{"compound": "HfZrO₄", "space_group": "#7", "system": "scandium-on-hafnium substitution neighboring a hydrogen interstitial, polar orthorhombic phase, Hf and Zr in alternate (001) planes, charge +1, spin 1/2, about C1 symmetry, nucleus: O with 1 Hf at 2.03 Å, 1 Sc at 2.11 Å and 1 Zr at 2.16 Å, 2.65 Å from the atom with the most spin", "method": "r²SCAN on HSE06 geometries", "remark": "the sign means little, as η is near 1", "quadrupole coupling eQVzz/h of ¹⁷O [MHz]": 0.95}